First-principles data

PBE gives Ga5AlSiAs5 (R3) (far pair) a theoretical largest Eg near the Fermi energy of 0.459 eV and a theoretical energy gap between occupied and unoccupied states of 0.000 eV. PBE gives an anti-CdI2-type dititanium monoxide(10-10) slab (No. 164) (12.9-Å-thick slab) an electron work function of 3.62 eV. r²SCAN gives the (11-20) surface of AgInTe2 (R-3m) (4.2 Å film) (remark: doubtful: it includes the strain energy of another functional's geometry) an E_surf of 0.15 J/m^2. rev-vdW-DF2 predicts that the neutral point defect V(Nb) (site 1 of 2) in TaNb4N5 (No. 187) (40-atom cell, chemical potentials of the pure elements) (remark: doubtful: it includes the strain energy of another functional's geometry) has a formation enthalpy of 3.86 eV.